{"formula": "Sr₂LaO₃", "sg": "No. 71", "xc": "r²SCAN+rVV10", "shear modulus [GPa]": 62, "Young's modulus [GPa]": 156}